DFT results

| Crystal | Symmetry | Theory | Result |
|---|---|---|---|
| cubic Fe3As | Pm-3m | r2SCAN meta-GGA | calculated energy band gap 0.0 eV |
| La2Pd6Si | Immm | r2SCAN meta-GGA | reflectivity for light of wavelength 450 nm 44 %; reflectivity for light of wavelength 550 nm 47 %; reflectivity for light of wavelength 633 nm 50 %; reflectivity for light of wavelength 650 nm 51 % |